Simulation summary

Compound	Space group	Case	Functional	Result
Sr2BiTaO6	P4/mmm	-	SevenNet-0 (machine-learned potential)	lowest optical phonon at the zone centre (negative if imaginary) -222.2 cm⁻¹
IrAgGa6	P-6m2	-	PBEsol	lattice constant a 4.422 Å; lattice constant c 8.121 Å; density 8.674 g/cm³; mean distance to the nearest neighbour 2.592 Å; shortest distance from Ir to its first shell of neighbours 2.553 Å; longest distance from Ir to its first shell of neighbours 2.884 Å
Li2PbNBi	P4mm	-	MS2	density of states within about 0.2 eV of the Fermi level 0.106 states/eV per atom
Hg4Cr2As3I3	Pm	spins ferromagnetic	SCAN	net moment 0.66 μB per atom
SrAlP	P4/nmm	-	PBE	volume 27.3 Å³ per atom
SrSn2	P4332	-	PET-MAD-S 1.6 (machine-learned potential)	shear modulus (Hill average) 5.09 GPa; Young's modulus (Hill average) 14.62 GPa; elastic constant C11 45.28 GPa; elastic constant C12 33.79 GPa; elastic constant C44 4.70 GPa; Poisson's ratio (Hill average) 0.435
GeSnC2	P-6m2	-	rVV10	energy of formation 1.15 eV per atom
AgCuGa2Se4	I-4	at 3 GPa	HSE06	computed band gap 1.41 eV